{"compound": "intermetallic Rb2PdBi2", "space_group": "Cmcm, No. 63", "method": "r2SCAN+rVV10", "volume [Å³ per atom]": 36.3}
{"compound": "InZrF6", "space_group": "Fm-3m", "method": "DFT (r2SCAN)", "largest atomic moment [μB]": 0.23, "magnetisation [T]": 0.00, "lead of parallel spins over the best other order [meV per magnetic atom]": -24}
{"compound": "BaZrTeO6", "space_group": "P-6c2, No. 188", "method": "DFT (r2SCAN)", "calculated least direct gap [eV]": 3.26}
{"compound": "MnSe2O5", "space_group": "Pbcn, No. 60", "method": "r2SCAN+U", "calculated least direct gap [eV]": 2.77}
{"compound": "MgW3H5 (magnesium tungsten hydride)", "space_group": "R3m, No. 160", "method": "DFT (r2SCAN)", "net magnetic moment [μB per atom]": 0.00}
{"compound": "Na2ZnSnS4", "space_group": "I-4", "system": "compare: mixture", "observed": "band gap = 3.1 eV (tetragonal)", "method": "DFT (LDA)", "calculated band gap in LDA [eV]": 1.89}
{"compound": "KBiF6 (potassium hexafluorobismuthate(V))", "space_group": "P312, No. 149", "method": "PBE0", "formation energy [eV per atom]": -2.27}
{"compound": "CuTcO4", "space_group": "I-4", "method": "DFT (r2SCAN)", "calculated least direct gap [eV]": 1.08}